Computed values

According to GGA-PBEsol, AgAlSe2SiTe2 (C2) has an effective mass of electrons of 0.52 mₑ. According to rVV10, a neutral selenium monovacancy (V_Se) (site 4 of 5) in Se10Sn4Zr (P-3m1) (45-atom cell, from the pure elements) has a formation energy of 0.88 eV. At the vdW-DF3-opt2 level, the (110) facet of HfIr3Sc2 (P4/mmm) (4.4 Å film) (remark: doubtful) shows a density of electronic states g(E) within roughly 0.2 eV on either side of the Fermi level of 0.615 states/eV per atom. At the GGA-PBEsol level, a (010) film of La3Bi7 (about 13 Å thick) shows a work function φ of 3.51 eV.